DFT results

At the LDA on r2SCAN+rVV10 geometries level, a vacuum-separated Hf₀.₅Zr₀.₅O₂ (001) slab containing 6 cation planes and constructed from the antipolar orthorhombic structure (space group Pbca) (hkl relative to a 10.0 Å × 5.2 Å × 5.1 Å cell, alternating Hf and Zr cation planes, each surface covered with 5 H₂O per 53 Å² cell) (remark: the same calculation in r2SCAN+rVV10 missed its lab check) shows a surface energy (mean of both faces, relative to the crystal and free H2O at 0 K) of -0.9 J/m² and an energy change from the bare film (per H2O taken up, negative if favorable) of -1.916 eV. At the PBEsol on r2SCAN+rVV10 geometries level, a freestanding (101)-oriented tetragonal HfO₂ (P42/nmc) thin film with a thickness of 5 cation layers (1 oxygen per 45 Å² of each face exchanged for 2 fluorine apiece, indices for lattice parameters 3.6, 3.6 and 5.2 Å) (remark: not checked against measurements; it may have no barrier to the lower form; only metastable) shows a surface energy (mean of both faces, relative to the crystal and free HF and H2O at 0 K) of 0.4 J/m², an energy relative to the bulk monoclinic (P21/c) phase and free HF and H2O at 0 K of 242.2 meV per cation, an energy change from the bare film (per O replaced by 2 F, taking up HF and giving off H2O, negative if favorable) of -2.391 eV and a magnitude of the difference between its faces' vacuum levels of 0.00 eV. At the PBEsol on r2SCAN+rVV10 geometries level, a freestanding (110)-oriented tetragonal ZrO₂ (P42/nmc) thin film with a thickness of 6 cation layers (indices based on a 3.6 × 3.6 × 5.2 Å unit cell, +3% in-plane biaxial strain, no adsorbates, symmetry imposed) (remark: not checked against measurements; keeps its phase only while its symmetry is held) shows a surface energy (mean of both faces, relative to the equally strained crystal) of 2.0 J/m², an energy relative to the bulk monoclinic (P21/c) phase without strain of 744.5 meV per cation and a magnitude of the difference between its faces' vacuum levels of 0.01 eV.